Calculated properties

Formula  Symmetry  Case  Method  Lowest q = 0 optical phonon frequency ν_opt (minus sign if imaginary) [1/cm]  Average ε_∞
MgO3Zn2  P-3m1, No. 164  at a pressure of 6 GPa  PBE  122.0  4.412